We ran PET-OMat-S (machine-learned potential) on tetragonal AgLi2AsTe4 (I-42m) and found that its energy of formation is -0.32 eV/atom.

We ran r2SCAN meta-GGA on monoclinic HfZrTi2Si8 (Pm) and found that its density of states within about 0.4 eV of the Fermi level is 0.257 states/eV per atom.

When the (110) facet of monoclinic CsLiPbSe2 (C2/m) (d_slab = 8.6 Å) is calculated with HSE03+SOC, the calculated smallest direct gap is 2.247 eV.

We ran rVV10 on SiBiTe3 (R-3) and found that its hole mass (harmonic mean over directions) is 0.254 m_e, its shear modulus (Hill average) is 13.57 GPa, its Young's modulus (Hill average) is 34.72 GPa, its elastic constant C11 is 59.24 GPa and its elastic constant C12 is 19.72 GPa.

We ran r2SCAN meta-GGA on germanium incorporated on the aluminum sublattice (site 4 of 6) in triclinic Al3As2Sb (P1) (sublattice concentration 1/12) and found that its lattice constant a is 4.170 Å, its lattice constant b is 7.146 Å, its lattice constant c is 10.91 Å, its mean distance from the doped site to its 4 nearest neighbours is 2.619 Å and its change in volume per atom is 0.590 %.

We ran DFT (PBEsol) on a (0001) film of YbAl2Ge2 (about 14 Å thick, with Ga for the outermost Al) (remark: doubtful) and found that its density of states within about 0.2 eV of the Fermi level is 1.442 states/eV per atom.

We ran WC on nitrogen incorporated on the oxygen sublattice in monoclinic Cs2WO2F4 (C2/m) (sublattice concentration 1/8) and found that its calculated gap between filled and empty levels is 0.710 eV.

When a slab cut parallel to the (110) plane of Rh8Pt (parent-cubic {100} orientation, thickness of about 11 Å, with replacement of the outermost rhodium by cobalt) is calculated with DFT (PBEsol), the work function is 4.60 eV.

When yttrium incorporated on the hafnium sublattice (6-fold site) in orthorhombic Hf3Ni4Si4 (Immm) (sublattice concentration 1/9) is calculated with DFT (PBEsol), the substitution energy is -0.01 eV.

When a sheet of Li2TeI6 (R-3) (2 layers) is calculated with DFT-LDA, the electron affinity is 4.49 eV.

When the (010) facet of monoclinic SrScCuTe3 (P2_1/m) (d_slab = 10.5 Å) is calculated with HSE06 hybrid DFT, the electron affinity is 3.72 eV.

When a neutral Cu-on-Y antisite (18-fold site) in Y2Pt5Cu5 (Pmmm) (24-atom cell, from the pure elements) is calculated with DFT-LDA (remark: doubtful: it includes the strain energy of another functional's geometry), the defect formation energy is 5.32 eV.

When Mg4Pb4S7Se (C2/m) is calculated with HSE06 hybrid DFT, the calculated widest gap near the Fermi level is 1.123 eV and the calculated gap between filled and empty levels is 1.123 eV.

When orthorhombic RhAsTe (Pca2_1) is calculated with PET-OMAD-S+D3(BJ) (machine-learned potential), the energy of formation is -0.52 eV/atom.

We ran r²SCAN+rVV10 on trigonal PtSeTe (P3m1) and found that its density of states within about 0.4 eV of the Fermi level is 0.308 states/eV per atom.

We ran r2SCAN meta-GGA on the (100) facet of tetragonal Cs2SnCl4Br2 (I4/mmm) (d_slab = 15.0 Å) and found that its ionization energy is 7.22 eV.